First-principles data

compound; symmetry; system; functional; remark; result
SrSi6N8; Imm2, #44; uniaxial [001] strain of -4.5%; r²SCAN; doubtful; "directionally averaged hole effective mass (harmonic mean) 1.822 m_0; strain energy Es 27.62 meV atom⁻¹"
KLiMn3O6; C2, #5; -; r²SCAN; doubtful: the run may have ended in a false, metastable or unconverged electronic or spin state; total magnetic moment per atom 0.45 μ_B/atom
NiAs-type MoN; P63/mmc; +1% uniaxial strain along [0001]; GGA-PBEsol; -; mean transverse normal strain -0.307 %
YAuAl; F-43m, #216; -; GGA-PBE; -; "density 7.213 g/cc; average nearest-neighbor distance ⟨dNN⟩ 2.860 Å; lattice parameter a 6.605 Å; average distance from the Y site to its 4 nearest neighbors 2.860 Å"